{"formula": "IrPtRu₂Ni₄Si₄", "sg": "I4mm", "xc": "r2SCAN", "remark": "doubtful: the cell and its end members may not have kept one structure", "energy of mixing from PtRuNi2Si2 and IrRuNi2Si2 in the P4mm structure [meV/atom]": -3.536}